According to rev-vdW-DF2, the band of the C-C stretch of CH bonded to two C and Ru (the lower in wavenumber of 2 such; one mode per cell) at the reacting site before the step O-Ru(C5H5)* + H2O + H2O → O-Ru(OH)* + CpH + H2O (earlier: RuCp2 binds at O-H and loses Cp as CpH) on α-cristobalite SiO2(101) with 4.9 single silanols per nm² (1.6 nm² cell) has a ⟨d⟩ of the stretching bonds of 1.441 Å.